Within r2SCAN meta-GGA, SmPtSi (space group I41md) is found to have a unscreened plasma energy of free electrons of 3.91 eV, a least unscreened plasma energy over polarisations of 3.67 eV, a lowest plasmon of 15.17 eV, a plasmonic quality −ε1/ε2 at 633 nm of 0.35, a sunlight absorbed by an opaque piece of 44 % and a daylight through a 10 nm film of 42 %.

Pd3Au2In4 (space group C2/m) was studied in r2SCAN meta-GGA, where its unscreened plasma energy of free electrons equals 5.85 eV, its least unscreened plasma energy over polarisations equals 4.94 eV, its lowest plasmon equals 11.70 eV, its plasmonic quality −ε1/ε2 at 633 nm equals 0.79, its sunlight absorbed by an opaque piece equals 30 % and its daylight through a 10 nm film equals 30 %.

Within r²SCAN+rVV10, LaAuSb (space group P3m1) is found to have a unscreened plasma energy of free electrons of 3.32 eV, a least unscreened plasma energy over polarisations of 3.16 eV, a lowest plasmon of 0.83 eV, an interband onset of 0.85 eV, a width of clear window above plasmon of 0.01 eV and a sunlight absorbed by an opaque piece of 54 %.

Ca2Ir3AlSi4 (space group P-4m2) was studied in r2SCAN meta-GGA, where its unscreened plasma energy of free electrons equals 4.50 eV, its least unscreened plasma energy over polarisations equals 2.87 eV, its lowest plasmon equals 18.02 eV, its plasmonic quality −ε1/ε2 at 633 nm equals 0.73, its sunlight absorbed by an opaque piece equals 37 % and its daylight through a 10 nm film equals 39 %.

Within r2SCAN meta-GGA, Cu2AuSiSe4 (space group I-42m) is found to have a unscreened plasma energy of free electrons of 2.41 eV, a least unscreened plasma energy over polarisations of 2.19 eV, a lowest plasmon of 16.02 eV, a sunlight absorbed by an opaque piece of 70 %, a daylight through a 10 nm film of 68 % and a width of hyperbolic range of 0.00 eV.

Within r2SCAN meta-GGA, La2HgGe2 (space group P4/mbm) is found to have a unscreened plasma energy of free electrons of 2.75 eV, a lowest plasmon of 12.64 eV, a sunlight absorbed by an opaque piece of 47 %, a daylight through a 10 nm film of 24 %, a width of hyperbolic range of 0.00 eV and a mean interband ε2 from 800 to 2500 nm of 24.

LuRhAl (space group Pnma) was studied in r2SCAN meta-GGA, where its unscreened plasma energy of free electrons equals 3.85 eV, its least unscreened plasma energy over polarisations equals 2.22 eV, its plasmonic quality −ε1/ε2 at 633 nm equals 0.14, its sunlight absorbed by an opaque piece equals 40 %, its daylight through a 10 nm film equals 26 % and its mean interband ε2 from 800 to 2500 nm equals 39.

Within r2SCAN meta-GGA, La3Mg2Au3In (space group Amm2) is found to have a unscreened plasma energy of free electrons of 3.18 eV, a least unscreened plasma energy over polarisations of 2.32 eV, a lowest plasmon of 11.44 eV, a plasmonic quality −ε1/ε2 at 633 nm of 0.33, a sunlight absorbed by an opaque piece of 39 % and a daylight through a 10 nm film of 26 %.